Q: What does HSE06 hybrid DFT give for inverse Heusler Fe$_2$CoSi (#216) (+0.75% (001) biaxial strain) (remark: doubtful: the run may have ended in a false, metastable or unconverged electronic or spin state; without LO-TO splitting)?
A: The highest phonon wavenumber at q = 0 (without LO–TO splitting) is 341 cm^-1.

Task: estimate the HSE06 hybrid DFT result for TaTi3C2Si2 (Pmm2).
Answer: calculated band gap 0.00 eV

Task: estimate the optB88-vdW result for TaSi$_2$ (#70).
Answer: mean density of states in a window of roughly ±0.2 eV centred on E$_F$ 0.269 states/eV per atom

Q: What does MS-PBEl give for Ca2AgMg (Amm2)?
A: The atomic volume is 31.0 Å³ per atom.